Calculated properties

| crystal | symmetry | functional | volume [Å³ per atom] |
|---|---|---|---|
| Mg2PtAs | P63/mmc | DFT (r2SCAN) | 18.0 |
| NaAu3Al4 | P4/mmm | DFT (r2SCAN) | 19.4 |